Relaxed structures from a DFT study of Si2Cl6 adsorbed on Si-terminated CoSi2(111) precovered with 3.4 (Cp) per nm²

They can include metastable forms and reference structures, such as a clean host or a free molecule. Learned potentials proposed many of the starting structures, and made any amorphous part.

A slab (C25Cl6Co48H25Si98), relaxed in rev-vdW-DF2 with the first 72 atoms held:
202
Lattice="13.1029 0 0 -6.5515 11.3475 0 0 0 32.5" pbc="T T F"
Si 4.368 0 6
Si 10.919 0 6
Si 1.092 1.891 6
Si 7.643 1.891 6
Si -2.184 3.783 6
Si 4.368 3.783 6
Si 1.092 5.674 6
Si 7.643 5.674 6
Si -2.184 7.565 6
Si 4.368 7.565 6
Si -5.46 9.456 6
Si 1.092 9.456 6
Co 2.184 0 6.772
Co 8.735 0 6.772
Co -1.092 1.891 6.772
Co 5.46 1.891 6.772
Co 2.184 3.783 6.772
Co 8.735 3.783 6.772
Co -1.092 5.674 6.772
Co 5.459 5.674 6.772
Co -4.368 7.565 6.772
Co 2.184 7.565 6.772
Co -1.092 9.456 6.772
Co 5.459 9.456 6.772
Si 0 0 7.544
Si 6.551 0 7.544
Si 3.276 1.891 7.544
Si 9.827 1.891 7.544
Si 0 3.783 7.544
Si 6.551 3.783 7.544
Si -3.276 5.674 7.544
Si 3.276 5.674 7.544
Si 0 7.565 7.544
Si 6.551 7.565 7.544
Si -3.276 9.456 7.544
Si 3.276 9.456 7.544
Si 2.184 0 9.088
Si 8.735 0 9.088
Si -1.092 1.891 9.088
Si 5.46 1.891 9.088
Si 2.184 3.783 9.088
Si 8.735 3.783 9.088
Si -1.092 5.674 9.088
Si 5.459 5.674 9.088
Si -4.368 7.565 9.088
Si 2.184 7.565 9.088
Si -1.092 9.456 9.088
Si 5.459 9.456 9.088
Co 0 0 9.861
Co 6.551 0 9.861
Co 3.276 1.891 9.861
Co 9.827 1.891 9.861
Co 0 3.783 9.861
Co 6.551 3.783 9.861
Co -3.276 5.674 9.861
Co 3.276 5.674 9.861
Co 0 7.565 9.861
Co 6.551 7.565 9.861
Co -3.276 9.456 9.861
Co 3.276 9.456 9.861
Si 4.368 0 10.633
Si 10.919 0 10.633
Si 1.092 1.891 10.633
Si 7.643 1.891 10.633
Si -2.184 3.783 10.633
Si 4.368 3.783 10.633
Si 1.092 5.674 10.633
Si 7.643 5.674 10.633
Si -2.184 7.565 10.633
Si 4.368 7.565 10.633
Si -5.46 9.456 10.633
Si 1.092 9.456 10.633
Si 13.012 0.015 12.172
Si 3.306 1.895 12.178
Si 9.855 1.886 12.177
Si -0.076 3.782 12.18
Si 6.462 3.764 12.17
Si -3.22 5.637 12.167
Si 3.332 5.66 12.193
Si -0.058 7.561 12.173
Si 6.445 7.563 12.16
Si -3.218 9.488 12.167
Si 3.329 9.466 12.191
Si -0.078 11.345 12.178
Co 7.593 5.655 12.843
Co 7.593 9.472 12.838
Co 1.045 1.895 12.892
Co 7.595 1.887 12.892
Co 1.076 5.667 12.871
Co 1.071 9.459 12.87
Co -2.195 7.561 13.079
Co 4.36 0.024 13.196
Co 10.915 0.028 13.192
Co 4.368 3.752 13.199
Co 10.914 3.756 13.198
Co 4.356 7.565 13.183
Si 8.663 7.565 13.311
Si 2.115 0.004 13.487
Si 8.675 0.003 13.527
Si 2.125 3.779 13.537
Si 8.668 3.778 13.491
Si 2.128 7.565 13.513
Si -1.018 5.666 13.78
Si 5.525 5.669 13.795
Si -1.021 9.459 13.775
Si 5.527 9.462 13.793
Si -1.004 1.893 13.877
Si 5.547 1.886 13.873
Si 7.945 5.699 15.113
Si -5.158 9.427 15.107
Si 1.312 1.878 15.191
Si 7.863 1.894 15.188
Si 1.401 5.683 15.172
Si 1.403 9.449 15.174
Co -3.905 7.565 15.385
Si -1.717 7.56 15.405
Si 4.795 0.018 15.506
Si 11.348 0.009 15.495
Si -1.758 3.758 15.511
Si 4.795 3.756 15.499
Si 4.79 7.563 15.534
Co 9.108 0.024 15.728
Co 2.551 3.75 15.745
Co 9.12 3.787 15.668
Co 2.563 7.572 15.702
Co -3.979 11.335 15.662
Co -0.693 5.662 16.107
Co 5.886 5.671 16.089
Co 5.888 9.448 16.087
Co -0.695 9.464 16.096
Co -0.677 1.873 16.405
Co 5.877 1.903 16.426
Si 0.502 3.828 16.648
Si 7.113 3.87 16.622
Si -3.057 5.748 16.624
Si 0.467 7.569 16.646
Si 7.189 7.571 16.64
Si -3.05 9.378 16.626
Si -5.991 11.246 16.622
Si 0.511 11.302 16.64
Si 3.492 1.856 16.657
Si 10.044 1.911 16.657
Si 3.565 5.636 16.693
Si 3.591 9.482 16.728
C 8.265 7.559 18.24
C 11.718 1.391 18.346
C 5.142 2.384 18.372
C 9.21 6.328 18.363
C -3.866 8.771 18.367
H 11.907 0.334 18.515
H 5.31 3.449 18.538
C 3.782 1.786 18.594
C 10.345 1.944 18.596
C -0.433 2.425 18.629
H 2.654 6.654 18.639
C 6.116 1.371 18.657
C 3.4 5.84 18.664
H 3.364 8.236 18.747
C 3.403 9.335 18.69
H 8.685 5.446 18.758
H -4.375 9.655 18.777
H 7.15 1.599 18.924
H 0.601 2.204 18.904
H 5.362 6.999 18.866
H 1.172 9.72 18.885
H 9.622 1.291 19.097
H 3.039 2.407 19.103
C 5.394 0.215 19.186
C 4.055 0.455 19.15
C 10.591 3.28 19.156
C -1.179 3.561 19.169
C -2.787 6.859 19.197
H 7.631 7.564 19.152
C -2.764 8.212 19.195
C 4.716 6.213 19.253
C 2.167 9.911 19.282
H 9.799 3.949 19.487
H 1.925 4.307 19.451
H -0.719 4.493 19.495
H 5.533 9.54 19.482
H -0.681 10.647 19.533
H -3.274 11.115 19.472
C 2.909 4.764 19.552
C 4.483 9.806 19.6
H -2.046 6.225 19.679
H -1.994 8.82 19.668
Cl 0.452 7.131 20.201
C 4.971 5.403 20.319
C 2.494 10.627 20.395
C 3.834 4.523 20.523
C 3.933 10.553 20.597
H 5.871 5.418 20.934
H 1.797 11.153 21.05
H 3.75 3.79 21.326
H 4.472 11.025 21.419
Si 0.8 7.335 22.212
Cl 0.684 3.742 22.523
Cl 2.8 7.46 22.582
Cl -2.167 5.457 22.773
Cl -0.152 9.028 22.875
Si -0.168 5.466 23.237
Cl 0.066 5.551 25.27

A slab (C25Cl6Co48H25Si98), relaxed in rev-vdW-DF2 with the first 72 atoms held:
202
Lattice="13.1029 0 0 -6.5515 11.3475 0 0 0 32.5" pbc="T T F"
Si 4.368 0 6
Si 10.919 0 6
Si 1.092 1.891 6
Si 7.643 1.891 6
Si -2.184 3.783 6
Si 4.368 3.783 6
Si 1.092 5.674 6
Si 7.643 5.674 6
Si -2.184 7.565 6
Si 4.368 7.565 6
Si -5.46 9.456 6
Si 1.092 9.456 6
Co 2.184 0 6.772
Co 8.735 0 6.772
Co -1.092 1.891 6.772
Co 5.46 1.891 6.772
Co 2.184 3.783 6.772
Co 8.735 3.783 6.772
Co -1.092 5.674 6.772
Co 5.459 5.674 6.772
Co -4.368 7.565 6.772
Co 2.184 7.565 6.772
Co -1.092 9.456 6.772
Co 5.459 9.456 6.772
Si 0 0 7.544
Si 6.551 0 7.544
Si 3.276 1.891 7.544
Si 9.827 1.891 7.544
Si 0 3.783 7.544
Si 6.551 3.783 7.544
Si -3.276 5.674 7.544
Si 3.276 5.674 7.544
Si 0 7.565 7.544
Si 6.551 7.565 7.544
Si -3.276 9.456 7.544
Si 3.276 9.456 7.544
Si 2.184 0 9.088
Si 8.735 0 9.088
Si -1.092 1.891 9.088
Si 5.46 1.891 9.088
Si 2.184 3.783 9.088
Si 8.735 3.783 9.088
Si -1.092 5.674 9.088
Si 5.459 5.674 9.088
Si -4.368 7.565 9.088
Si 2.184 7.565 9.088
Si -1.092 9.456 9.088
Si 5.459 9.456 9.088
Co 0 0 9.861
Co 6.551 0 9.861
Co 3.276 1.891 9.861
Co 9.827 1.891 9.861
Co 0 3.783 9.861
Co 6.551 3.783 9.861
Co -3.276 5.674 9.861
Co 3.276 5.674 9.861
Co 0 7.565 9.861
Co 6.551 7.565 9.861
Co -3.276 9.456 9.861
Co 3.276 9.456 9.861
Si 4.368 0 10.633
Si 10.919 0 10.633
Si 1.092 1.891 10.633
Si 7.643 1.891 10.633
Si -2.184 3.783 10.633
Si 4.368 3.783 10.633
Si 1.092 5.674 10.633
Si 7.643 5.674 10.633
Si -2.184 7.565 10.633
Si 4.368 7.565 10.633
Si -5.46 9.456 10.633
Si 1.092 9.456 10.633
Si 13.013 0.016 12.173
Si 3.306 1.896 12.178
Si 9.855 1.886 12.177
Si -0.076 3.782 12.18
Si 6.463 3.764 12.17
Si -3.22 5.637 12.166
Si 3.333 5.66 12.193
Si -0.057 7.56 12.173
Si 6.446 7.564 12.16
Si -3.219 9.488 12.167
Si 3.33 9.466 12.191
Si -0.078 11.345 12.178
Co 7.593 5.655 12.843
Co 7.593 9.473 12.839
Co 1.046 1.895 12.893
Co 7.595 1.887 12.891
Co 1.076 5.667 12.871
Co 1.071 9.458 12.87
Co -2.195 7.56 13.078
Co 4.36 0.024 13.195
Co 10.915 0.028 13.193
Co 4.369 3.753 13.2
Co 10.915 3.756 13.198
Co 4.356 7.566 13.184
Si 8.663 7.565 13.31
Si 2.115 0.004 13.489
Si 8.675 0.003 13.526
Si 2.126 3.78 13.539
Si 8.669 3.778 13.49
Si 2.128 7.565 13.513
Si -1.017 5.666 13.78
Si 5.526 5.669 13.795
Si -1.022 9.459 13.774
Si 5.527 9.462 13.795
Si -1.003 1.893 13.878
Si 5.547 1.886 13.873
Si 7.946 5.7 15.113
Si -5.158 9.427 15.108
Si 1.312 1.879 15.193
Si 7.864 1.894 15.187
Si 1.401 5.683 15.172
Si 1.405 9.45 15.174
Co -3.905 7.566 15.384
Si -1.717 7.559 15.403
Si 4.794 0.018 15.505
Si 11.349 0.009 15.496
Si -1.757 3.757 15.511
Si 4.796 3.757 15.499
Si 4.791 7.564 15.533
Co 9.109 0.025 15.726
Co 2.552 3.752 15.748
Co 9.121 3.787 15.667
Co 2.564 7.573 15.702
Co -3.979 11.335 15.664
Co -0.693 5.662 16.106
Co 5.887 5.672 16.089
Co 5.887 9.448 16.09
Co -0.695 9.464 16.094
Co -0.676 1.873 16.406
Co 5.878 1.902 16.424
Si 7.114 3.869 16.62
Si -3.056 5.749 16.624
Si 0.467 7.568 16.645
Si 7.191 7.572 16.64
Si -3.049 9.378 16.627
Si -5.991 11.245 16.625
Si 0.512 11.302 16.638
Si 3.492 1.857 16.658
Si 10.045 1.911 16.655
Si 0.503 3.829 16.651
Si 3.566 5.638 16.693
Si 3.589 9.484 16.731
C 8.266 7.558 18.24
C 11.718 1.391 18.346
C 5.149 2.38 18.37
C 9.209 6.327 18.363
C -3.863 8.769 18.368
H 11.906 0.332 18.515
H 5.322 3.442 18.54
C 3.786 1.788 18.595
C 10.345 1.944 18.594
C -0.432 2.423 18.629
H 2.651 6.65 18.645
C 6.119 1.361 18.651
C 3.416 5.854 18.665
C 3.376 9.341 18.691
H 8.682 5.444 18.755
H 5.353 7.06 18.823
H 3.364 8.242 18.755
H -4.372 9.652 18.779
H 1.132 9.666 18.841
H 7.153 1.585 18.92
H 0.602 2.202 18.905
C 4.054 0.455 19.149
H 9.621 1.292 19.096
H 3.047 2.411 19.106
C 5.392 0.207 19.18
C 10.592 3.28 19.156
C -1.177 3.559 19.169
C 4.737 6.258 19.222
C -2.789 6.854 19.2
H 7.631 7.564 19.151
C -2.764 8.207 19.197
C 2.114 9.889 19.254
H 9.801 3.95 19.485
H 1.994 4.293 19.491
H -0.717 4.491 19.495
H 5.483 9.602 19.527
H -0.687 10.636 19.523
H -3.279 11.118 19.471
C 2.971 4.769 19.566
C 4.425 9.846 19.619
H -2.05 6.219 19.684
H -1.993 8.814 19.673
Cl 0.45 7.089 20.207
C 5.038 5.451 20.28
C 2.401 10.623 20.367
C 3.927 4.546 20.512
C 3.836 10.587 20.599
H 5.954 5.486 20.871
H 1.677 11.137 21.002
H 3.88 3.81 21.314
H 4.346 11.079 21.427
Si 0.834 7.278 22.213
Cl 0.8 3.678 22.491
Cl 2.838 7.444 22.544
Cl -2.082 5.332 22.791
Cl -0.142 8.942 22.916
Si -0.078 5.378 23.232
Cl 0.18 5.446 25.262

A slab (C25Cl6Co48H25Si98), relaxed in rev-vdW-DF2 with the first 72 atoms held:
202
Lattice="13.1029 0 0 -6.5515 11.3475 0 0 0 32.5" pbc="T T F"
Si 4.368 0 6
Si 10.919 0 6
Si 1.092 1.891 6
Si 7.643 1.891 6
Si -2.184 3.783 6
Si 4.368 3.783 6
Si 1.092 5.674 6
Si 7.643 5.674 6
Si -2.184 7.565 6
Si 4.368 7.565 6
Si -5.46 9.456 6
Si 1.092 9.456 6
Co 2.184 0 6.772
Co 8.735 0 6.772
Co -1.092 1.891 6.772
Co 5.46 1.891 6.772
Co 2.184 3.783 6.772
Co 8.735 3.783 6.772
Co -1.092 5.674 6.772
Co 5.459 5.674 6.772
Co -4.368 7.565 6.772
Co 2.184 7.565 6.772
Co -1.092 9.456 6.772
Co 5.459 9.456 6.772
Si 0 0 7.544
Si 6.551 0 7.544
Si 3.276 1.891 7.544
Si 9.827 1.891 7.544
Si 0 3.783 7.544
Si 6.551 3.783 7.544
Si -3.276 5.674 7.544
Si 3.276 5.674 7.544
Si 0 7.565 7.544
Si 6.551 7.565 7.544
Si -3.276 9.456 7.544
Si 3.276 9.456 7.544
Si 2.184 0 9.088
Si 8.735 0 9.088
Si -1.092 1.891 9.088
Si 5.46 1.891 9.088
Si 2.184 3.783 9.088
Si 8.735 3.783 9.088
Si -1.092 5.674 9.088
Si 5.459 5.674 9.088
Si -4.368 7.565 9.088
Si 2.184 7.565 9.088
Si -1.092 9.456 9.088
Si 5.459 9.456 9.088
Co 0 0 9.861
Co 6.551 0 9.861
Co 3.276 1.891 9.861
Co 9.827 1.891 9.861
Co 0 3.783 9.861
Co 6.551 3.783 9.861
Co -3.276 5.674 9.861
Co 3.276 5.674 9.861
Co 0 7.565 9.861
Co 6.551 7.565 9.861
Co -3.276 9.456 9.861
Co 3.276 9.456 9.861
Si 4.368 0 10.633
Si 10.919 0 10.633
Si 1.092 1.891 10.633
Si 7.643 1.891 10.633
Si -2.184 3.783 10.633
Si 4.368 3.783 10.633
Si 1.092 5.674 10.633
Si 7.643 5.674 10.633
Si -2.184 7.565 10.633
Si 4.368 7.565 10.633
Si -5.46 9.456 10.633
Si 1.092 9.456 10.633
Si 13.013 0.016 12.172
Si 3.307 1.896 12.178
Si 9.856 1.886 12.177
Si -0.075 3.783 12.18
Si 6.463 3.764 12.17
Si -3.219 5.638 12.166
Si 3.333 5.66 12.193
Si -0.057 7.561 12.173
Si 6.446 7.564 12.16
Si -3.218 9.489 12.167
Si 3.33 9.466 12.191
Si -0.077 11.345 12.178
Co 7.594 5.655 12.843
Co 7.595 9.473 12.838
Co 1.047 1.896 12.892
Co 7.596 1.888 12.891
Co 1.077 5.667 12.871
Co 1.072 9.459 12.87
Co -2.194 7.561 13.078
Co 4.361 0.024 13.196
Co 10.916 0.029 13.193
Co 4.37 3.753 13.2
Co 10.916 3.757 13.197
Co 4.357 7.566 13.184
Si 8.664 7.566 13.31
Si 2.116 0.005 13.488
Si 8.676 0.003 13.527
Si 2.126 3.78 13.538
Si 8.669 3.778 13.49
Si 2.129 7.565 13.513
Si -1.016 5.666 13.78
Si 5.527 5.669 13.795
Si -1.02 9.46 13.774
Si 5.528 9.462 13.794
Si -1.002 1.894 13.877
Si 5.548 1.886 13.873
Si 7.947 5.7 15.113
Si -5.156 9.428 15.107
Si 1.314 1.88 15.191
Si 7.865 1.894 15.187
Si 1.403 5.683 15.172
Si 1.406 9.45 15.174
Co -3.903 7.566 15.384
Si -1.715 7.56 15.404
Si 4.797 0.018 15.505
Si 11.35 0.009 15.495
Si -1.756 3.759 15.511
Si 4.797 3.757 15.499
Si 4.793 7.564 15.533
Co 9.111 0.025 15.727
Co 2.553 3.752 15.746
Co 9.123 3.788 15.667
Co 2.566 7.573 15.702
Co -3.977 11.336 15.663
Co -0.691 5.663 16.106
Co 5.889 5.672 16.089
Co 5.89 9.449 16.088
Co -0.693 9.465 16.095
Co -0.675 1.874 16.404
Co 5.88 1.903 16.424
Si 0.505 3.829 16.65
Si 7.116 3.87 16.62
Si -3.054 5.75 16.624
Si 0.469 7.569 16.646
Si 7.193 7.572 16.639
Si -3.048 9.379 16.626
Si -5.989 11.246 16.622
Si 0.513 11.303 16.639
Si 3.494 1.857 16.658
Si 10.047 1.912 16.656
Si 3.567 5.638 16.693
Si 3.592 9.484 16.729
C 8.268 7.559 18.24
C 11.722 1.394 18.345
C 5.149 2.382 18.37
C 9.212 6.328 18.363
C -3.862 8.771 18.367
H 11.909 0.336 18.515
H 5.319 3.445 18.538
C 3.787 1.787 18.594
C 10.349 1.948 18.595
C -0.427 2.426 18.628
H 2.662 6.654 18.645
C 6.121 1.366 18.653
C 3.417 5.849 18.665
C 3.4 9.34 18.691
H 8.686 5.446 18.756
H 5.368 7.029 18.837
H 3.365 8.241 18.752
H -4.372 9.654 18.778
H 7.155 1.592 18.921
H 0.606 2.204 18.902
H 1.166 9.714 18.875
C 4.058 0.455 19.15
H 9.626 1.296 19.097
H 3.047 2.408 19.105
C 5.397 0.211 19.183
C 10.597 3.284 19.156
C -1.172 3.562 19.169
C 4.739 6.235 19.231
C -2.785 6.857 19.198
H 7.633 7.565 19.151
C -2.762 8.21 19.196
C 2.158 9.912 19.275
H 9.806 3.954 19.486
H 1.97 4.303 19.477
H -0.711 4.494 19.495
H 5.525 9.558 19.492
H -0.68 10.642 19.529
H -3.272 11.116 19.472
C 2.951 4.768 19.561
C 4.473 9.82 19.604
H -2.045 6.223 19.681
H -1.991 8.818 19.671
Cl 0.457 7.123 20.191
C 5.021 5.423 20.291
C 2.477 10.636 20.386
C 3.897 4.533 20.513
C 3.915 10.57 20.594
H 5.933 5.446 20.889
H 1.775 11.163 21.034
H 3.835 3.796 21.315
H 4.448 11.049 21.416
Si 0.857 7.331 22.193
Cl 0.784 3.733 22.522
Cl 2.865 7.475 22.51
Cl -2.076 5.427 22.816
Cl -0.093 9.014 22.883
Si -0.069 5.455 23.243
Cl 0.205 5.554 25.27

A slab (C25Cl6Co48H25Si98), relaxed in rev-vdW-DF2 with the first 72 atoms held:
202
Lattice="13.1029 0 0 -6.5515 11.3475 0 0 0 32.5" pbc="T T F"
Si 4.368 0 6
Si 10.919 0 6
Si 1.092 1.891 6
Si 7.643 1.891 6
Si -2.184 3.783 6
Si 4.368 3.783 6
Si 1.092 5.674 6
Si 7.643 5.674 6
Si -2.184 7.565 6
Si 4.368 7.565 6
Si -5.46 9.456 6
Si 1.092 9.456 6
Co 2.184 0 6.772
Co 8.735 0 6.772
Co -1.092 1.891 6.772
Co 5.46 1.891 6.772
Co 2.184 3.783 6.772
Co 8.735 3.783 6.772
Co -1.092 5.674 6.772
Co 5.459 5.674 6.772
Co -4.368 7.565 6.772
Co 2.184 7.565 6.772
Co -1.092 9.456 6.772
Co 5.459 9.456 6.772
Si 0 0 7.544
Si 6.551 0 7.544
Si 3.276 1.891 7.544
Si 9.827 1.891 7.544
Si 0 3.783 7.544
Si 6.551 3.783 7.544
Si -3.276 5.674 7.544
Si 3.276 5.674 7.544
Si 0 7.565 7.544
Si 6.551 7.565 7.544
Si -3.276 9.456 7.544
Si 3.276 9.456 7.544
Si 2.184 0 9.088
Si 8.735 0 9.088
Si -1.092 1.891 9.088
Si 5.46 1.891 9.088
Si 2.184 3.783 9.088
Si 8.735 3.783 9.088
Si -1.092 5.674 9.088
Si 5.459 5.674 9.088
Si -4.368 7.565 9.088
Si 2.184 7.565 9.088
Si -1.092 9.456 9.088
Si 5.459 9.456 9.088
Co 0 0 9.861
Co 6.551 0 9.861
Co 3.276 1.891 9.861
Co 9.827 1.891 9.861
Co 0 3.783 9.861
Co 6.551 3.783 9.861
Co -3.276 5.674 9.861
Co 3.276 5.674 9.861
Co 0 7.565 9.861
Co 6.551 7.565 9.861
Co -3.276 9.456 9.861
Co 3.276 9.456 9.861
Si 4.368 0 10.633
Si 10.919 0 10.633
Si 1.092 1.891 10.633
Si 7.643 1.891 10.633
Si -2.184 3.783 10.633
Si 4.368 3.783 10.633
Si 1.092 5.674 10.633
Si 7.643 5.674 10.633
Si -2.184 7.565 10.633
Si 4.368 7.565 10.633
Si -5.46 9.456 10.633
Si 1.092 9.456 10.633
Si 13.013 0.015 12.172
Si 3.306 1.895 12.178
Si 9.856 1.885 12.177
Si -0.076 3.781 12.18
Si 6.463 3.763 12.17
Si -3.219 5.637 12.167
Si 3.333 5.659 12.193
Si -0.057 7.56 12.173
Si 6.446 7.562 12.16
Si -3.218 9.487 12.167
Si 3.33 9.465 12.191
Si -0.077 11.344 12.178
Co 7.593 5.654 12.843
Co 7.594 9.471 12.838
Co 1.046 1.894 12.892
Co 7.595 1.886 12.892
Co 1.076 5.666 12.871
Co 1.072 9.458 12.871
Co -2.194 7.56 13.079
Co 4.361 0.023 13.197
Co 10.916 0.027 13.192
Co 4.369 3.752 13.198
Co 10.915 3.756 13.197
Co 4.357 7.564 13.183
Si 8.664 7.564 13.311
Si 2.115 0.003 13.488
Si 8.675 0.002 13.527
Si 2.126 3.779 13.537
Si 8.669 3.777 13.49
Si 2.129 7.564 13.513
Si -1.017 5.665 13.78
Si 5.526 5.668 13.795
Si -1.021 9.459 13.775
Si 5.527 9.461 13.794
Si -1.003 1.892 13.877
Si 5.548 1.885 13.873
Si 7.946 5.699 15.113
Si -5.156 9.425 15.108
Si 1.313 1.877 15.191
Si 7.865 1.893 15.188
Si 1.402 5.681 15.173
Si 1.405 9.447 15.174
Co -3.903 7.564 15.385
Si -1.715 7.558 15.405
Si 4.797 0.017 15.506
Si 11.349 0.007 15.494
Si -1.757 3.756 15.511
Si 4.797 3.756 15.498
Si 4.791 7.562 15.534
Co 9.11 0.023 15.728
Co 2.552 3.748 15.744
Co 9.121 3.786 15.668
Co 2.565 7.57 15.702
Co -3.977 11.333 15.663
Co -0.692 5.66 16.106
Co 5.887 5.671 16.088
Co 5.89 9.446 16.087
Co -0.693 9.463 16.097
Co -0.676 1.871 16.403
Co 5.879 1.903 16.424
Si 0.504 3.826 16.647
Si 7.114 3.87 16.621
Si -3.055 5.747 16.625
Si 0.468 7.567 16.649
Si 7.192 7.57 16.642
Si -3.048 9.377 16.627
Si -5.989 11.244 16.622
Si 0.512 11.301 16.64
Si 3.493 1.855 16.658
Si 10.046 1.91 16.655
Si 3.567 5.634 16.694
Si 3.591 9.48 16.728
C 8.269 7.556 18.242
C 11.718 1.387 18.343
C 5.145 2.384 18.369
C 9.212 6.325 18.365
C -3.859 8.767 18.369
H 11.905 0.328 18.508
H 5.314 3.448 18.539
C 6.121 1.37 18.648
C 3.785 1.785 18.594
C 10.346 1.941 18.594
C -0.431 2.416 18.632
H 2.654 6.647 18.64
C 3.402 5.835 18.664
H 3.387 8.226 18.747
C 3.403 9.325 18.689
H 8.686 5.442 18.757
H -4.368 9.651 18.781
H 7.154 1.597 18.917
H 0.603 2.193 18.902
H 5.361 6.998 18.874
H 1.163 9.664 18.88
C 4.061 0.452 19.146
H 9.621 1.288 19.093
H 3.044 2.404 19.106
C 5.4 0.211 19.175
C 10.594 3.275 19.159
C -1.174 3.552 19.175
C -2.785 6.853 19.201
H 7.635 7.563 19.153
C -2.759 8.206 19.198
C 4.715 6.213 19.259
C 2.154 9.88 19.274
H 1.93 4.296 19.446
H 9.803 3.945 19.489
H -0.713 4.481 19.507
H 5.526 9.572 19.485
H -0.674 10.641 19.514
H -3.268 11.111 19.469
C 2.911 4.758 19.553
C 4.471 9.822 19.598
H -2.047 6.217 19.686
H -1.99 8.814 19.675
C 4.965 5.408 20.331
Cl 0.455 7.04 20.273
C 2.466 10.614 20.381
C 3.83 4.525 20.531
C 3.904 10.568 20.587
H 5.861 5.429 20.953
H 1.758 11.131 21.03
H 3.743 3.794 21.335
H 4.433 11.058 21.405
Si 0.958 6.886 22.257
Cl 2.845 7.594 22.56
Cl -0.731 10.033 22.624
Cl 0.817 4.927 22.85
Cl -2.462 7.237 23.184
Si -0.638 8.141 23.418
Cl -0.17 8.26 25.408
